Calculated properties

Gd4Bi2O9 (I4/m)
functional: r²SCAN
calculated E_gap: 2.70 eV

YSiTe3 (R-3)
functional: G0W0 with spin-orbit coupling
calculated E_gap: 1.87 eV

Cs5Ga2Al3Te10 (I4/mcm)
functional: r²SCAN+rVV10
calculated E_gap: 1.62 eV

Sr8Hf3Ge5O24 (Pm-3m, no. 221)
functional: an optimally tuned hybrid with spin-orbit coupling
calculated E_gap: 5.55 eV

PbF3 (P-31c, no. 163)
functional: HSE06+D3
calculated E_gap: 4.49 eV

Ge4TeSe3 (Pmn2_1, no. 31)
functional: DD-r²SCANH with spin-orbit coupling
calculated E_gap: 0.74 eV

Cs2Ni(CN)4 (I4/mcm)
functional: r²SCAN
calculated E_gap: 1.55 eV

CsAt (Pm-3m, no. 221)
functional: HSE06
calculated E_gap: 3.86 eV

YSbI6 (R3, no. 146)
functional: HSE06
calculated E_gap: 3.24 eV

Cd6Zn(SH)S6Cl (Pmn2_1, no. 31)
functional: DD-RSH-CAM with spin-orbit coupling
calculated E_gap: 3.15 eV

Lu2SnS4 (Fd-3m)
functional: HSE06
calculated E_gap: 2.02 eV

NaLiMgSiTe4 (I-4, no. 82)
functional: HSE06
calculated E_gap: 2.45 eV

TlGdSe2 (R-3m, no. 166)
functional: HSE06
calculated E_gap: 1.88 eV

ZnGaIO6 (P312, no. 149)
functional: HSE06
calculated E_gap: 1.66 eV

Cu2Ge3Te2I4 (P-3m1, no. 164)
functional: HSE06 with spin-orbit coupling
calculated E_gap: 0.99 eV

Ca2Y4Ir4Ge3Si3 (Cm, no. 8)
functional: r²SCAN
calculated E_gap: 0.00 eV